Computed values

According to DD-r2SCAN, a defect pair of a lanthanum substitutional on hafnium and a carbon substitutional on oxygen (La_Hf–C_O) in monoclinic hafnia (O site, CN = 3 (Hf), d_avg = 2.08 Å, M = 1 μB (q = +2), 2 μB (q = +1), metastable at q = +2) (remark: it has rearranged away from the named sites; one charge is never the lowest (negative U); from an extrapolated curve; such barriers missed their lab check, and real ones can be far lower) has a classical electron-capture energy barrier from the crossing of the configuration-coordinate curves, initial charge +2 of 0.95 eV. At the HSE06 hybrid DFT level, the copper interstitial (Cu_i) in α-aluminum oxide (R-3c, No. 167) (total magnetic moment 2 μB for q = +3 and 1 μB for q = +2) (remark: such barriers missed their lab check, and real ones can be far lower) shows a classical hole capture barrier at charge +2 from the configuration coordinate diagram of 0.04 eV and a Marcus barrier for hole capture in charge state +2 of 0.04 eV. According to DD-r2SCAN, Au on Ga's site in zinc-blende GaAs (F-43m) (net spin 2 μB at charge 0 and 1 μB at charge -1) (remark: the spin is unsure; from an extrapolated curve; such barriers missed their lab check, and real ones can be far lower) has a classical electron-capture energy barrier from the crossing of the configuration-coordinate curves, initial charge 0 of 1.41 eV and a classical hole capture barrier at charge -1 from the configuration coordinate diagram of 0.32 eV. According to r2SCAN meta-GGA, a defect pair of a gallium monovacancy and a tungsten substitutional on indium (V_Ga–W_In) in IGZO (P2/m, No. 10) (cations ordered, In site, first shell of 6 O with mean distance 2.19 Å, m_tot = 0 μB at q = 0 and 1 μB at q = -1, metastable (not lowest-energy) state at q = 0) (remark: the same atoms are lower as another defect; one charge would lose its carrier to a band; such barriers missed their lab check, and real ones can be far lower) has a classical electron-capture energy barrier from the crossing of the configuration-coordinate curves, initial charge 0 of 0.42 eV and a classical hole capture barrier at charge -1 from the configuration coordinate diagram of 0.54 eV. According to r2SCAN meta-GGA, a sodium substitutional on indium (Na_In) in zinc-blende indium phosphide (F-43m, No. 216) (total magnetic moment 1 μB for q = -1 and 0 μB for q = -2) (remark: from an extrapolated curve; such barriers missed their lab check, and real ones can be far lower) has a classical electron-capture energy barrier from the crossing of the configuration-coordinate curves, initial charge -1 of 0.27 eV, an activation barrier for capture of an electron at charge -1, Marcus model of 0.48 eV, a classical hole capture barrier at charge -2 from the configuration coordinate diagram of 0.15 eV and a Marcus barrier for hole capture in charge state -2 of 0.07 eV. According to HISS, a boron-on-nitrogen antisite defect (B_N) in zinc-blende boron nitride (total magnetic moment 1 μB for q = +1 and 2 μB for q = 0) (remark: the spin is unsure; a lower electronic state was found; from an extrapolated curve; such barriers missed their lab check, and real ones can be far lower) has a classical electron-capture energy barrier from the crossing of the configuration-coordinate curves, initial charge +1 of 2.14 eV. According to DD-r2SCAN, a defect pair of the fluorine interstitial and a lithium substitutional on gallium (F_i–Li_Ga) in hexagonal gallium nitride (total magnetic moment 1 μB for q = -2 and 0 μB for q = -3) (remark: the pair isn't bound at some charges; from an extrapolated curve; such barriers missed their lab check, and real ones can be far lower) has a classical hole capture barrier at charge -3 from the configuration coordinate diagram of 1.02 eV. According to r2SCAN meta-GGA, a carbon substitutional on lanthanum (C_La) in hexagonal lanthana (P-3m1, No. 164) (M_tot = 1 μ_B at q = -2, M_tot = 2 μ_B at q = -3, metastable state at q = -2) (remark: one charge is never the lowest (negative U); the same atoms are lower as another defect; the carrier changes its orbital on the way; such barriers missed their lab check, and real ones can be far lower) has a classical electron-capture energy barrier from the crossing of the configuration-coordinate curves, initial charge -2 of 0.10 eV and an activation barrier for capture of an electron at charge -2, Marcus model of 0.02 eV. According to DD-r2SCAN, S on O's site in HfZrO4 (Pc) (on the O site with 2 Hf + 2 Zr neighbours at a mean 2.19 Å, net spin 0 μB at charge +4 and 1 μB at charge +3, in a metastable form at charge +3) (remark: it has rearranged away from the named sites; one charge is never the lowest (negative U); the carrier changes its orbital on the way; one vibration describes it poorly; an unsure charge correction; the host also self-traps holes; such barriers missed their lab check, and real ones can be far lower) has a classical hole capture barrier at charge +3 from the configuration coordinate diagram of 0.02 eV and a Marcus barrier for hole capture in charge state +3 of 0.04 eV. According to r2SCAN meta-GGA, a defect pair of the sodium interstitial and a germanium substitutional on silicon (Na_i–Ge_Si) in alpha-quartz silica (M_tot = 1 μ_B at q = 0, M_tot = 0 μ_B at q = -1, metastable state at q = 0) (remark: it has rearranged away from the named sites; one charge is never the lowest (negative U); such barriers missed their lab check, and real ones can be far lower) has a classical electron-capture energy barrier from the crossing of the configuration-coordinate curves, initial charge 0 of 0.81 eV, an activation barrier for capture of an electron at charge 0, Marcus model of 0.88 eV and a Marcus barrier for hole capture in charge state -1 of 0.65 eV. According to DD-r2SCAN, Se on O's site in β-Ga2O3 (C2/m) (on the O site with 4 Ga neighbours at a mean 2.01 Å, net spin 0 μB at charge +4 and 1 μB at charge +3, in a metastable form at charge +3) (remark: it has rearranged away from the named sites; one charge is never the lowest (negative U); an unsure charge correction; from an extrapolated curve; such barriers missed their lab check, and real ones can be far lower) has a classical electron-capture energy barrier from the crossing of the configuration-coordinate curves, initial charge +4 of 0.01 eV and an activation barrier for capture of an electron at charge +4, Marcus model of 0.01 eV. At the r2SCAN meta-GGA level, an antimony substitutional on silicon (Sb_Si) in sinoite (disilicon dinitride oxide) (total magnetic moment 1 μB for q = 0 and 0 μB for q = -1) (remark: such barriers missed their lab check, and real ones can be far lower) shows a classical electron-capture energy barrier from the crossing of the configuration-coordinate curves, initial charge 0 of 0.73 eV, an activation barrier for capture of an electron at charge 0, Marcus model of 0.62 eV, a classical hole capture barrier at charge -1 from the configuration coordinate diagram of 0.70 eV and a Marcus barrier for hole capture in charge state -1 of 0.40 eV.